Computed values

## tetragonal MgScHfFe (110) (P4mm), 10.8 Å thick film
HSE12+SOC results
remark: doubtful: it includes the strain energy of another functional's geometry
surface energy σ: 1.52 J m-2